DFT results

monoclinic ZrTiS$_6$ [Pm, #6] by DFT-LDA -> formation enthalpy -1.29 eV per atom
AgCuMn2O4 [P-6m2] by HSE (remark: not the ground state) -> formation enthalpy -1.20 eV per atom
monoclinic InGaNBi [Pm, #6] by PET-OMat-S (machine-learned potential) -> formation enthalpy 0.07 eV per atom
Cd4ZnS4Te [I-4m2] by GGA-PBEsol -> formation enthalpy -0.59 eV per atom
Ta2Nb3V [R-3m] by PET-OMAD-S (machine-learned potential) -> formation enthalpy 0.13 eV per atom
FeIn3 [P42/mnm] by HSE (remark: doubtful: a missing or small moment may come from starting with too little spin, or none) -> formation enthalpy 0.37 eV per atom
tetragonal NaCd$_2$GaO$_4$ [I$\bar{4}$2m, #121] by HSE -> formation enthalpy -1.47 eV per atom
monoclinic MgGeP$_2$O$_8$ [C2/m, #12] by r²SCAN -> formation enthalpy -2.38 eV per atom
MgTiIrZn [F-43m] by SevenNet-0 (machine-learned potential) -> formation enthalpy -0.48 eV per atom
trigonal GaB$_5$P$_6$ [P31m, #157] by PET-MAD-S 1.6 (machine-learned potential) -> formation enthalpy -0.38 eV per atom
LaMoN2 [P4/mmm] by r2SCAN+SOC -> formation enthalpy -1.17 eV per atom
monoclinic LaAu$_2$Sn$_2$ [P2$_1$/m, #11] by GGA-PBEsol -> formation enthalpy -0.67 eV per atom
RbBrF6 [R-3m] by PET-MAD-S 1.6 (machine-learned potential) -> formation enthalpy -1.63 eV per atom
rhombohedral TiW$_2$N$_3$ [R32, #155] by HSE (remark: doubtful: it includes the strain energy of another functional's geometry) -> formation enthalpy -0.80 eV per atom
tetragonal Ag$_2$CuVTe$_4$ [P$\bar{4}$2m, #111] by DFT-LDA -> formation enthalpy -0.14 eV per atom
orthorhombic silver thioarsenate (Ag$_3$AsS$_4$) [Pmn2$_1$, #31] by HSE -> formation enthalpy -0.18 eV per atom